Computed values

When rhombohedral PbSb2S4 [R-3m] is calculated with rVV10 (remark: without LO-TO splitting), the highest optical phonon frequency at Γ is 254 cm^-1.
When cinnabar CdTe [P3121] (-1.2% biaxial strain in the (10-10) plane) is calculated with HSE06, the calculated direct band gap is 1.002 eV. As measured, unstrained CdTe (zincblende, F-43m) has a band gap of 1.43 eV (298 K).